DFT results

Within DFT-r2SCAN, KV2O5 (P21/c, No. 14) is found to have a shear modulus μ of 12 GPa and a Young's modulus (Y) of 33 GPa.
Within DFT-r2SCAN, Nb2InN (P63/mmc, No. 194) is found to have a shear modulus μ of 74 GPa and a Young's modulus (Y) of 193 GPa.
Within r2SCAN+rVV10, BaIr2P2 (I4/mmm, No. 139) is found to have a shear modulus μ of 60 GPa and a Young's modulus (Y) of 153 GPa.
Within DFT-r2SCAN, Pd2SeBr2 (I-4m2, No. 119) is found to have a shear modulus μ of 7 GPa and a Young's modulus (Y) of 19 GPa.
Within DFT-r2SCAN, VRe2C2 (P63/mmc, No. 194) is found to have a shear modulus μ of 227 GPa and a Young's modulus (Y) of 564 GPa.
Within DFT-r2SCAN, NbFe10Co16Ni8Ga13 (Pmm2, No. 25) is found to have a shear modulus μ of 81 GPa and a Young's modulus (Y) of 212 GPa.
ordered Sc9Co4Ga2Ge0.5Si0.5 (P4/mmm, No. 123) was studied in DFT-r2SCAN, where its shear modulus μ equals 50 GPa and its Young's modulus (Y) equals 126 GPa.
Within r2SCAN+rVV10, Pd2PtAs6 (P21/c, No. 14) is found to have a shear modulus μ of 80 GPa and a Young's modulus (Y) of 201 GPa.
Within r2SCAN+rVV10, CaY2AlO5Cl (P4/nmm, No. 129) is found to have a shear modulus μ of 62 GPa and a Young's modulus (Y) of 150 GPa.
CsSc9Te12 (P-31m, No. 162) was studied in r2SCAN+rVV10, where its shear modulus μ equals 13 GPa and its Young's modulus (Y) equals 33 GPa.
TaWO5 (C2/c, No. 15) was studied in r2SCAN+U, where its shear modulus μ equals 106 GPa and its Young's modulus (Y) equals 275 GPa.
Within DFT-r2SCAN, ZnPt3O7 (R-3, No. 148) is found to have a shear modulus μ of 50 GPa and a Young's modulus (Y) of 130 GPa.